Within DFT (r2SCAN), GdN [Fm-3m] is found to have a real part of the relative permittivity at 633 nm of 7.1 and an imaginary permittivity ε″ at 633 nm of 5.5.
Within r2SCAN+rVV10, monoclinic B4Br5La4 [C2/m] is found to have a modulus of rigidity (G) of 18.4 GPa, an E-modulus of 45.3 GPa, a Poisson's ratio ν of 0.23, a D_calc of 5.00 g/cm^3, a B of 19.0 GPa and a universal anisotropy factor AU of 5.2.
monoclinic AlMgO5P [P2_1/c] was studied in DFT (r2SCAN), where its mean Bader atomic volume of magnesium equals 5.0 Å³, its mean Bader atomic volume of aluminum equals 3.5 Å³, its mean Bader atomic volume of phosphorus equals 2.7 Å³ and its mean Bader atomic volume of oxygen equals 16.7 Å³.
Ag2MgSiS4 [I-4] was studied in DFT (r2SCAN), where its Ag 4d orbital occupancy per atom equals 9.9, its mean energy of the filled silver 4d states measured from the valence band edge equals -2.81 eV, its Si 3p orbital occupancy per atom equals 2.2, its S 3p orbital occupancy per atom equals 5.0 and its mean energy of the filled sulfur 3p states measured from the valence band edge equals -2.97 eV.